Computed values

LiSn2B4 [Amm2] by rev-vdW-DF2 (remark: doubtful) -> density of states within about 0.2 eV of the Fermi energy 0.318 states/eV per atom